First-principles data

crystal	functional	work of separation W_sep [J m-2]	closest atomic contact across the interface [Å]	potential step due to the interface dipole [eV]
Ca₂Si(100) with a cubic GaN(110) overlayer	r2SCAN+rVV10	1.84	2.20	2.37